Compound & Symmetry & Case & Theory & Polycrystalline shear wave velocity [km/s] & Debye temperature from elastic constants [K] \\
\hline
ordered BaTe$_{0.5}$Se$_{0.5}$ & P4/mmm, no. 123 & - & LDA & 2.004 & 198.2 \\
ordered ZnS$_{0.5}$Se$_{0.5}$ & P$\bar{4}$m2, no. 115 & (001) in-plane biaxial strain of +3% & PBEsol & 2.545 & 306.0 \\
RbAg$_{3}$Cl$_{4}$ & Pm$\bar{3}$m, no. 221 & - & LDA & 1.523 & 182.5 \\
Ti$_{3}$NbC$_{4}$ & Pm$\bar{3}$m, no. 221 & - & PBEsol & 5.927 & 899.4 \\
ordered ZnTe$_{0.75}$Se$_{0.25}$ & P$\bar{4}$3m, no. 215 & - & PET-OMAD-S (machine-learned potential) & 2.055 & 229.0 \\
ordered Mg$_{0.25}$Cd$_{0.75}$Te & Cm, no. 8 & - & PBEsol & 1.552 & 160.4 \\
ordered KI$_{0.25}$Br$_{0.75}$ & Pm$\bar{3}$m, no. 221 & - & PBEsol & 1.601 & 158.6 \\
Hf$_{4}$C$_{3}$N & Pm$\bar{3}$m, no. 221 & - & PET-OMAD-S (machine-learned potential) & 3.610 & 518.8 \\